crystal & space group & system & method & remark & result \\
\hline
reaction Ir(chd)* → Ir(cyclo[CH2CHCHCHCHCH])* + H* on Ir(211) & - & chd: 1,3-cyclohexadiene & harmonic transition-state theory on optB88-vdW//rev-vdW-DF2 & the same calculation in rev-vdW-DF2 missed its lab check on barriers; the barrier may be far too high, as the path may not begin at the reactant's lowest pose & log₁₀ of the forward rate constant k$_f$ (s⁻¹) at 200 °C 5.0; log₁₀ of the forward rate constant k$_f$ (s⁻¹) at 300 °C 6.5; log₁₀ of the forward rate constant k$_f$ (s⁻¹) at 400 °C 7.5; log10 of the backward rate constant in site⁻¹ s⁻¹ at 300 °C and unit coverages 1.1 \\
InGaZnO$_4$ in a low-density amorphous state at 4.75 g/cm³ & - & O atom (bonded to 1 In and 2 Ga; 3.25 Å from the defect) at interstitial H (charge +1; as a hydroxyl; nearest metals Ga at 2.5 Å, Ga at 2.7 Å, In at 2.8 Å, Ga at 3.3 Å and Ga at 3.9 Å) & HSE06 on r²SCAN geometries & such values missed their lab check; a learned potential made the glass; includes a lasting rearrangement of the glass & ¹⁷O NMR quadrupolar coupling parameter C_Q 5.06 MHz \\
cyclo-CH(O)CH$_2$CH$_2$CHCHCH adsorbed on Mo(110) & - & - & rev-vdW-DF2 & - & minimum adsorbate–surface O–Mo distance 2.10 Å; minimum adsorbate–surface C–Mo distance 2.16 Å; O–C bond distance in the adsorbate 1.45 Å; maximum C-C bond length within the adsorbate 1.55 Å \\
intermetallic CaAuIn & Pnma & r2SCAN structure, axes b < a < c & DFT-PBEsol & - & G/A (ballistic) across (111) 0.390 ×10¹⁵ S/m² \\
dried a-SiO$_2$ substrate with strained Si exposed at the surface and free OH at 1.4 groups/nm² & - & reaction PH3 → PH2* + H* (with the H going to the surface's O, opening one of the surface's Si-O bonds), 1.45 nm² cell, gas at 10 Pa & transition-state theory on ωB97M-V//r²SCAN+rVV10 & r2SCAN+rVV10 missed its lab check on sticking probabilities; one patch of a glass that a learned potential made; the product can fall back, so it assumes a further step that takes 1 s; the slab has a lower form & log₁₀ of the net reaction rate per surface site (s⁻¹) at 150 °C, side reactions ignored -6.5; log₁₀ of the net reaction rate per surface site (s⁻¹) at 250 °C, side reactions ignored -5.1; log₁₀ of the net reaction rate per surface site (s⁻¹) at 350 °C, side reactions ignored -4.1; log₁₀ of the net reaction rate per surface site (s⁻¹) at 450 °C, side reactions ignored -4.2 \\
amorphous multicomponent oxide with In, Ga and Zn cations in a mole ratio of 5:1:3 & - & In atom (bonded to 5 O; to 6 O without the defect; 2.33 Å from the defect) at an O vacancy (charge 0; the missing O was bonded to 3 In and 1 Ga; nearest metals In at 2.0 Å, In at 2.1 Å, In at 2.3 Å, Ga at 2.6 Å and In at 3.5 Å) & LAK on r²SCAN geometries & such values missed their lab check, which had only other elements; a learned potential made the glass; it may ionize in a larger cell & ¹¹⁵In quadrupolar coupling constant C_Q -167 MHz \\
h-BN-like layered hexagonal ZnO (layers held flat) & - & clamped to the wurtzite phase's (0001) plane at -2% biaxial strain & DFT (r2SCAN) & not checked against measurements & relative energy (wurtzite film = 0) 372.6 meV per formula unit \\
Hf(NMe2)4 adsorbed on fluorinated monoclinic HfO2(-111), with 18.3 F per nm² & - & coverage 0.76 per nm², intact & RPBE-D3//r²SCAN+rVV10 & not checked against measurements; the surface is metastable, as it has a lower form; a bond of the surface opens & E$_{slab}$+ads − E$_{slab}$ − E$_{ads}$,free -2.00 eV \\
Si$_{32}$C$_{16}$O$_{48}$H$_{32}$ model of organosilicate glass (SiCOH) in which one bridge in four is CH$_2$ & - & reaction Si-O + HCl → Si-Cl + H-O of one molecule with one Si-O bond, at one 1.63 Å bond picked as typical, with the attacked Si bonded to 3 O and 1 C, and the leaving O to 2 Si at an angle of 140° to the bond & PBE0-D3(BJ) on r²SCAN+rVV10 geometries & barely checked against measurements; the glass is a bond-switching model; probably about 0.2 eV too low, to judge by coupled cluster on molecules; the attacked bond doesn't fully break & barrier height ΔE‡ relative to the infinitely separated molecule and glass 1.45 eV; reaction barrier measured from the molecule's most stable state beside the bond 1.79 eV \\
Al(C$_2$H$_5$)$_3$_ads → Al(C$_2$H$_5$)$_2$_ads + C$_2$H$_5$_ads on CuAl$_2$(001) (θ phase, Al termination, 21.9 preadsorbed Cu/nm²) & - & 1.46 nm² cell & rev-vdW-DF2 & the layer has a lower arrangement that the search missed; the surface itself rearranges; counts from the reactant's rearranged layer; the layer is metastable & transition-state Al–C bond length for the bond being broken 3.07 Å; imaginary frequency of the transition state (magnitude, rigid slab) 93 cm^-1; q$_{ads}$(TS), net Bader charge 0.34 e; zero-point energy correction to the forward activation energy -0.03 eV \\
initially bare Si(100), with buckled dimers (p(2×2)), then modified (added H: 10.2 per nm²) & - & recoil ejection of SiH2 from the surface, kick along the outward normal to the group SiH2 as a whole, which has 2 Si-Si bonds to the surface and whose Si lies 1.27 Å below the highest atom, 1.18 nm² cell at 0 K & r²SCAN molecular dynamics & not checked against measurements & estimated outward kinetic energy of the ejected SiH$_2$ after a recoil of 6.548 eV 0.07 eV; estimated outward kinetic energy of the ejected SiH$_2$ after a recoil of 6.836 eV 1.02 eV; estimated outward kinetic energy of the ejected SiH$_2$ after a recoil of 7.451 eV 1.62 eV \\
gas-phase dissociation Si(NEt2)(OMe)2 → Si(OMe)2 + NEt2 & - & - & PBE0-D3(BJ)//ωB97X-D3(BJ) & not checked against measurements & energy required to break the bond at T = 0 K 1.93 eV \\
adsorbate-free CoSi$_2$(111) cut to expose an intact Si-Co-Si sandwich layer & - & W atom (in F5W; bonded to 5 F, and to Co of the surface) of reacted WF6 (split into F5W (on Co and Si) and F (on Si)), coverage 0.91 per nm² & r²SCAN ΔSCF on r²SCAN+rVV10 geometries & not checked against measurements; other products may be lower; less sure for a transition metal in a compound & XPS chemical shift of W 4f7/2 vs. W bonded to 6 F in WF$_6$(g) (adsorbate-free surface work function added) -6.81 eV; tungsten 4f7/2 chemical shift (initial-state part, relative to tungsten bonded to 6 F in WF$_6$ vapour, after adding the work function of the surface without adsorbates) -2.34 eV; core-hole screening part of ΔE$_B$(W 4f7/2) relative to W coordinated by 6 F in WF$_6$(g), with the adsorbate-free work function Φ added -4.47 eV \\
gas-phase reaction InMe(NMe2)2 → InMe(NMe2) + NMe2 & - & - & a collision-limit estimate on ωB97M(2)//PBE0-D3(BJ) & not checked against measurements & upper bound on log10(k∞/s⁻¹) at 200 °C -8.2; upper bound on log10(k∞/s⁻¹) at 300 °C -3.4; upper bound on log10(k∞/s⁻¹) at 400 °C 0.0 \\
half-Heusler MgPtSb & F-43m & r2SCAN structure & PBEsol + Boltzmann transport with a constant mean free path & the same calculation in r2SCAN missed its lab check & 1/(e·abs(mean R$_H$)) at 295 K 2.73 ×10²² cm⁻³; Hall mobility per nanometre of carrier mean free path (T = 295 K) 1.98 cm² V⁻¹ s⁻¹ \\
intermetallic CaPdCd$_2$ & Pnma & r2SCAN structure, axes c < a < b & DFT (r2SCAN) & - & average Fermi velocity 5.87 ×10⁵ m/s \\
gaseous TiCp2Me2 & - & name: bis(cyclopentadienyl)dimethyltitanium & ωB97M-V without VV10//ωB97X-D3(BJ) & - & net dipole moment 1.82 D \\
clean a-Al$_2$O$_3$ surface & - & reaction aniline → NHPh* + H* (by N-H scission), 1.11 nm² cell & HSE06-D3(BJ)//r²SCAN+rVV10 & not checked against measurements; one patch of a glass that a learned potential made & reaction energy before product desorption, relative to the separated reactants -1.88 eV \\
the aqueous cleavage of the Si-N bond of Si(NHSiH3)(NH2)2-NH2 (a cluster model of silicon nitride) by HF2⁻ & - & 3 further explicit waters, etchant at 1 mol/L, associative path & LC-ωPBE-D3(BJ)/SMD//B3LYP-D4 & this method missed its lab check; ωB97M-V's Si-N barriers are far below those from measured etch rates & ΔG‡ at 25 °C (maximum rise in G from the reactants or any prior minimum) 30.3 kJ mol⁻¹; log10 of the reaction rate per bond in 1/s from the Eyring equation at 25 °C with 1 M etchant 7.5 \\
transition state in the aqueous cleavage of the Si-N bond of Si(OH)-NH at a corner of the cage Si4(NH)6, whose other corners bear H (a cluster model of silicon nitride) by HF with H3O⁺ & - & 3 further explicit waters, etchant at 1 mol/L, its parts already together, direct path with no adduct; at this point: Si-F forms and Si-N breaks & B3LYP-D4/C-PCM & - & interatomic distance r(Si-N) for the bond to the departing group 1.888 Å; magnitude of the unstable-mode frequency 105 cm^-1; Si···F distance for the bond being formed 2.552 Å; forming bond–leaving group bond angle 176 degrees \\
InF$_3$ (01-12) surface & - & vacancy left by removing a top In atom (originally bonded to 6 F) and 3 F, 1.17 nm² cell & rev-vdW-DF2//r²SCAN+rVV10 & not checked against measurements & change in energy once the other metal atoms can change sites -0.44 eV \\
amorphous Si$_3$N$_4$, surface groups: 4.3 NH$_2$/nm² + 4.3 NH/nm² & - & reaction N-H* + Mo(NMe2)4 → N-Mo(NMe2)3* + HNMe2 (Mo(NMe2)4 = tetrakis(dimethylamido)molybdenum) at a full inhibitor layer of acetic acid (bound by AcOH + NH2* → C2H3O2* + NH3; 4.3 per nm²), less one molecule per cell,, 1.16 nm² cell, gas at 10 Pa & transition-state theory on optB88-vdW//r²SCAN+rVV10 & not checked against measurements; its edge-sharing tetrahedra may be unusually reactive; one patch of a glass that a learned potential made; the slab has a lower form; with estimated vibrations & activation energy of the reaction from the adsorbed state, from the local Arrhenius slope at 250 °C 1.63 eV; decadic logarithm of the rate coefficient in s⁻¹ for reaction out of the adsorbed state at 250 °C -5.9; log10 of the probability of reaction per gas-surface collision at 250 °C -15.7 \\
4H-SiC & P63mc & P on Si's site next to interstitial F, in its lowest form at each charge & hybrid DFT (HSE06) & the pair may not be bound; not checked against measurements & formation enthalpy change ΔH$_f$ of the defect (q = +2, E$_F$ = E$_{VBM}$) at -1.5% hydrostatic volumetric strain 166 meV; formation enthalpy change ΔH$_f$ of the defect (q = +2, E$_F$ = E$_{VBM}$) at +1.5% hydrostatic volumetric strain -161 meV; formation energy at -2% (001) biaxial strain relative to the unstrained crystal, charge state +2, Fermi level at the valence band maximum 152 meV; formation energy at +2% (001) biaxial strain relative to the unstrained crystal, charge state +2, Fermi level at the valence band maximum 182 meV; change in defect formation energy at -1% strain under uniaxial stress along [100] for charge state +2, most favorable orientation, Fermi level at the VBM 132 meV; change in defect formation energy at +1% strain under uniaxial stress along [100] for charge state +2, most favorable orientation, Fermi level at the VBM 70 meV \\
Ta–O bond cleavage in TaO(OH)$_2$-OTaO(OH)$_2$ (a cluster model of Ta$_2$O$_5$) by F⁻ in aqueous solution & - & 3 further explicit waters, etchant at 1 mol/L, a path on which the metal first binds the new group & ωB97M-V/SMD//B3LYP-D4 & this method missed its lab check; the change with temperature is unreliable; the metal has fewer neighbors than in many solids, so may react far more easily than its film; the metal may hold too few waters; ωB97M-V's barriers on metals are below measured ones; forms with a further bridge, which can be much lower, were left out & ΔG‡ at 80 °C (maximum rise in G from the reactants or any prior minimum) 56.1 kJ mol⁻¹; log10 of the reaction rate per bond in 1/s from the Eyring equation at 80 °C with 1 M etchant 4.6 \\